Computed values

LAK on r2SCAN geometries gives an In atom (neighbours O at 2.06, 2.08, 2.14, 2.19 and 2.20 Å; nearest metal In at 3.19 Å; 2.48 Å from the defect) at interstitial H (charge 0; as H on metal; nearest metals Zn at 1.7 Å, In at 2.1 Å, In at 2.5 Å, Zn at 2.9 Å and Zn at 3.0 Å) in amorphous In-Zn oxide (In:Zn = 1:2) (remark: a learned potential made the glass; the structure isn't a minimum in HSE06; the isotropic part lacks core polarization; this form is never the stable one in HSE06) a ¹¹⁵In hyperfine tensor average (Axx + Ayy + Azz)/3 of -62.0 MHz, a smallest-magnitude eigenvalue of the In-115 hyperfine matrix of -59.6 MHz, an intermediate-magnitude principal value of the ¹¹⁵In hyperfine tensor of -62.2 MHz and a ¹¹⁵In hyperfine interaction along the principal axis of strongest coupling of -64.2 MHz.
ωB97M-V without VV10//ωB97X-D3(BJ) predicts that gaseous AsOF2 (name: difluorooxoarsenic) (remark: not checked against measurements) has an isotropic static electronic polarizability of 5.45 Å^3.